DFT results

formula  space group  case  method  result
rhombohedral Li2TaNbO6  R-3, no. 148  (0001)-plane biaxial strain: +1.2%  PW91  calculated VBM–CBM gap 2.74 eV
alpha-CsPbBr3  -  -3% [110] uniaxial strain  r2SCAN  calculated minimum direct band gap 1.774 eV